Calculated properties

| Formula | Symmetry | Case | Method | Aluminum-27 nuclear quadrupole coupling eQV_zz/h [MHz] | Spin-up minus spin-down electron count in the atom's Voronoi cell [electrons] |
|---|---|---|---|---|---|
| corundum (Al2O3) | - | C at the Al position paired with a vacancy on the Al sublattice (C_{Al}–V_{Al}), charge -1, spin 1/2, about C1 symmetry, nucleus: Al with 6 O at 1.83 to 1.98 Å, 1.93 Å from the atom with the most spin | DD-PBE0 on HSE06 geometries | 7.19 | -0.005 |
| wurtzite AlN | P63mc | Si on N's site, charge +2, spin 3/2, about C3v symmetry, nucleus: Al with 3 N at 1.84 Å and 1 Si at 2.39 Å, 2.39 Å from the atom with the most spin, mean of 3 alike | r²SCAN on HSE06 geometries | 15.1 | 0.155 |